Simulation summary

Crystal  Space group  System  Functional  Remark  Formation energy per atom [eV atom⁻¹]
Cd2Hg3S2Te3  R3m  -  LDA  doubtful: it includes the strain energy of another functional's geometry  -0.27
Zn2As2O7  P-1  -  LAK  doubtful: it includes the strain energy of another functional's geometry  -1.60
TaAu5  P-62m  -  GGA-PBEsol  -  -0.07
TaGaOCl4  C2  2D sheet, 1L  TM  doubtful: it includes the strain energy of another functional's geometry  -1.51
Hf2Te3Se3  Pm  -  rev-vdW-DF2  -  -0.89
LaPt2Zn4  P42/mnm  -  PET-OMat-S (machine-learned potential)  -  -0.68
Ce3Rh2  R-3  -  GGA-PBEsol  -  -0.47
Zn2GaPN4  Pmn2_1  -  GGA-PBEsol  -  -0.53
CoMn2S4  C2/m  -  GGA-PBEsol  not the ground state  -0.66
ZrTa4Nb3N8  P3m1  -  GGA-PBEsol  -  -1.35
Y4Au5In  P4/mmm  -  HSE06  doubtful: it includes the strain energy of another functional's geometry  -0.80
ordered CoSe1.25S0.75  R3  -  GGA-PBEsol  -  -0.41